Simulation summary

Sc$_2$InN$_3$ (space group No. 71), uniaxially strained by -2% along [010]
functional: DFT (LDA)
electron band mass: 0.41 m₀

AlB$_5$N$_4$P$_2$ (space group No. 8)
functional: rev-vdW-DF2
electron band mass: 0.97 m₀

Sr$_2$SbF (space group No. 123)
functional: RPBE
electron band mass: 0.17 m₀

TiSiO$_4$ (space group No. 216), initial symmetry F-43m
functional: DFT-PBEsol
electron band mass: 3.57 m₀

ScBi$_2$GaO$_6$ (space group No. 148), (0001) biaxial strain, ε = -3%
functional: DFT (LDA)
electron band mass: 0.41 m₀

As2S2Te (space group I41md)
functional: r²SCAN+D3(BJ)
remark: doubtful
electron band mass: 1.34 m₀

MgPbSSe (space group No. 156)
functional: DFT-PBEsol
electron band mass: 0.42 m₀

Hf2N2O (space group P-3m1)
functional: DFT (r2SCAN)
electron band mass: 0.50 m₀